Simulation summary

MACE-MPA-0 (machine-learned potential) gives W2VC2Si (Amm2, no. 38) a G_VRH of 71.47 GPa, a VRH Young's modulus of 195.5 GPa, a polycrystalline Poisson's ratio ν (Hill average) of 0.368, an isotropic aggregate VP of 5.590 km/s, a polycrystalline transverse sound velocity of 2.554 km/s and a Debye temperature from elastic wave velocities of 375.5 K.
MACE-MPA-0+D3(BJ) (machine-learned potential) predicts that ordered ZnS0.75Te0.25 (I-42m, no. 121) has a G_VRH of 26.96 GPa, a VRH Young's modulus of 71.47 GPa, a C11 of 89.39 GPa, a C12 of 57.10 GPa, a C13 of 59.03 GPa and a C33 of 85.69 GPa.
PET-OMat-S (machine-learned potential) predicts that BaCaMg6La4 (I4/mmm) has a G_VRH of 15.58 GPa, a VRH Young's modulus of 39.32 GPa, a frequency of the highest optical mode at Γ in the computed cell of 193.6 cm^-1, a mixing energy relative to BaMg3La2 and CaMg3La2 in the P4/mmm structure of 4.170 meV atom⁻¹, a polycrystalline Poisson's ratio ν (Hill average) of 0.262 and an isotropic aggregate VP of 3.610 km/s.
PET-MAD-S 1.6 (machine-learned potential) predicts that InGaBAs3 (Imm2, no. 44) has a G_VRH of 43.79 GPa, a VRH Young's modulus of 110.3 GPa, a polycrystalline Poisson's ratio ν (Hill average) of 0.259, a hardness (Vickers, empirical estimate) of 6.613 GPa, an isotropic aggregate VP of 4.944 km/s and a polycrystalline transverse sound velocity of 2.819 km/s.
PET-OMat-S (machine-learned potential) gives IrAgCuAl (F-43m) a G_VRH of 30.76 GPa, a VRH Young's modulus of 86.82 GPa, a C11 of 166.6 GPa, a C12 of 161.6 GPa, a C44 of 90.83 GPa and a polycrystalline Poisson's ratio ν (Hill average) of 0.411.
MACE-MPA-0 (machine-learned potential) gives Rb2CaClI3 (Immm, no. 71) a G_VRH of 5.88 GPa, a VRH Young's modulus of 15.30 GPa, a frequency of the highest optical mode at Γ in the computed cell of 237.5 cm^-1, a polycrystalline Poisson's ratio ν (Hill average) of 0.302, an isotropic aggregate VP of 2.508 km/s and a polycrystalline transverse sound velocity of 1.337 km/s.
PBEsol+D3(BJ) gives CsSbI6 (R-3m) a G_VRH of 9.06 GPa, a VRH Young's modulus of 24.03 GPa, a polycrystalline Poisson's ratio ν (Hill average) of 0.326, an isotropic aggregate VP of 2.564 km/s, a polycrystalline transverse sound velocity of 1.304 km/s and a Debye temperature from elastic wave velocities of 127.7 K.
PET-OMAD-S (machine-learned potential) predicts that MoSi5C6 (P3m1, no. 156) has a G_VRH of 133.1 GPa, a VRH Young's modulus of 330.8 GPa, a C11 of 408.1 GPa, a C12 of 119.9 GPa, a C13 of 97.26 GPa and a C33 of 484.4 GPa.
PET-OMat-S (machine-learned potential) gives Co2WSi3 (P-4m2, no. 115) a G_VRH of 83.85 GPa, a VRH Young's modulus of 220.6 GPa, a C11 of 318.4 GPa, a C12 of 118.8 GPa, a C13 of 151.0 GPa and a C33 of 313.1 GPa.
PBEsol gives AlGaSe5 (I-4, no. 82) a G_VRH of 23.77 GPa, a VRH Young's modulus of 54.76 GPa, a C11 of 58.17 GPa, a C12 of -6.41 GPa and a C13 of 13.61 GPa.
PET-OMat-S (machine-learned potential) gives WMoIrAl (Pmmm, no. 47) a G_VRH of 95.28 GPa, a VRH Young's modulus of 253.0 GPa, a polycrystalline Poisson's ratio ν (Hill average) of 0.328, an isotropic aggregate VP of 5.205 km/s, a polycrystalline transverse sound velocity of 2.634 km/s and a Debye temperature from elastic wave velocities of 355.8 K.
PET-MAD-S 1.6 (machine-learned potential) gives ordered In0.2Al0.8As0.8Sb0.2 (I-4m2, no. 119) a G_VRH of 33.62 GPa, a VRH Young's modulus of 85.29 GPa, a C11 of 112.0 GPa, a C12 of 25.51 GPa, a C13 of 46.47 GPa and a C33 of 91.65 GPa.
PBEsol predicts that AgCu2PTe4 (I-42m, no. 121) has a G_VRH of 20.48 GPa, a VRH Young's modulus of 55.03 GPa, a C11 of 77.73 GPa, a C12 of 52.13 GPa, a C13 of 49.99 GPa and a C33 of 69.88 GPa.
MACE-MPA-0 (machine-learned potential) gives NbAu5 (Cmmm) (remark: doubtful: it relaxed to a cell whose proportions differ from the given one's by over 8%) a G_VRH of 29.14 GPa, a VRH Young's modulus of 81.90 GPa, a polycrystalline Poisson's ratio ν (Hill average) of 0.405, an isotropic aggregate VP of 3.330 km/s, a polycrystalline transverse sound velocity of 1.330 km/s and a Debye temperature from elastic wave velocities of 170.8 K.
PET-OMAD-S (machine-learned potential) predicts that In5Br3I2 (C2/m) has a G_VRH of 4.52 GPa, a VRH Young's modulus of 12.38 GPa, a frequency of the highest optical mode at Γ in the computed cell of 93.19 cm^-1, a polycrystalline Poisson's ratio ν (Hill average) of 0.370, an isotropic aggregate VP of 2.109 km/s and a polycrystalline transverse sound velocity of 0.958 km/s.
PET-OMAD-S (machine-learned potential) predicts that MgAg2PbS4 (P-42m, no. 111) has a G_VRH of 16.83 GPa, a VRH Young's modulus of 45.83 GPa, a C11 of 67.90 GPa, a C12 of 48.51 GPa, a C13 of 48.30 GPa and a C33 of 70.35 GPa.